According to WC, AuGaSe$_2$(101) [I$\bar{4}$2m, #121] (film thickness 15.4 Å) has an E$_{vac}$ − E$_{VBM}$ of 5.84 eV.
At the PBEsol level, AgP$_3$O$_8$(110) [C2/m, #12] (film thickness 12.3 Å) shows an E$_{vac}$ − E$_{VBM}$ of 6.34 eV.
At the r2SCAN+rVV10 level, Cd$_2$GeSe$_4$(101) [I$\bar{4}$2m, #121] (film thickness 5.2 Å) shows an E$_{vac}$ − E$_{VBM}$ of 6.17 eV.
At the r2SCAN level, the (100) surface of Ca2CuF8 [C2/m] (8.9 Å film) shows an E$_{vac}$ − E$_{VBM}$ of 7.88 eV.
According to HSE06, ordered Cs$_{1.5}$Rb$_{1.5}$Bi(11$\bar{2}$0) [P3m1, #156] (film thickness 12.9 Å) has an E$_{vac}$ − E$_{VBM}$ of 2.38 eV.
At the PBEsol level, CsZnInCl$_6$(11$\bar{2}$0) [P312, #149] (film thickness 6.5 Å) shows an E$_{vac}$ − E$_{VBM}$ of 7.47 eV.
According to r2SCAN, LiSrBi(100) [Pnma, #62] (film thickness 16.2 Å) has an E$_{vac}$ − E$_{VBM}$ of 3.80 eV.
According to PBEsol+D3, the (11-20) surface of BaCdOS [P63mc] (8.3 Å film) has an E$_{vac}$ − E$_{VBM}$ of 4.21 eV.
According to HISS+SOC, Fr$_2$NiCl$_6$(110) [Fm$\bar{3}$m, #225] (film thickness 14.5 Å) has an E$_{vac}$ − E$_{VBM}$ of 8.08 eV.
According to r2SCAN, triclinic CuWO$_4$(100) (film thickness 13.9 Å) (remark: not the ground state) has an E$_{vac}$ − E$_{VBM}$ of 5.87 eV.
According to PBEsol, the TlCO2H (0 0 1) surface [#52] (d_slab = 11.7 Å) has an E$_{vac}$ − E$_{VBM}$ of 6.25 eV.
At the HSE06 level, Ba$_3$SnCl$_2$(001) [Immm, #71] (film thickness 13.7 Å) (remark: doubtful: this k-mesh is coarse for a metal) shows an E$_{vac}$ − E$_{VBM}$ of 1.73 eV.
At the r2SCAN level, TlAuI$_6$(010) [C2/m, #12] (film thickness 11.2 Å) shows an E$_{vac}$ − E$_{VBM}$ of 6.11 eV.
According to LDA, ordered Ge$_{0.25}$Si$_{0.75}$(100) [P$\bar{4}$m2, #115] (9.7 Å thick hydrogen-passivated film) has an E$_{vac}$ − E$_{VBM}$ of 4.49 eV.
According to HISS, the (001) surface of LuPO4 [I41/a] (5.5 Å film) has an E$_{vac}$ − E$_{VBM}$ of 9.17 eV.
According to HSEsol, Hg$_3$STe$_2$(010) [Imm2, #44] (film thickness 20.1 Å) has an E$_{vac}$ − E$_{VBM}$ of 5.32 eV.